Task: estimate the ωB97M-V/SMD//B3LYP-D4 result for Si–O bond cleavage in the silicon oxynitride cluster model Si(NH2)2(OH)-OSiH3 by H3PO4 together with H3O⁺ in aqueous solution (3 extra explicit H2O, [preassociated etchant] = 1 M, associative mechanism) (remark: this method missed its lab check).
Answer: Gibbs energy of the eighth transition state relative to the separated reactants (Si-O breaks, 25 °C) -35.2 kJ/mol and Gibbs energy of the product complex relative to the separated reactants (25 °C) -72.5 kJ/mol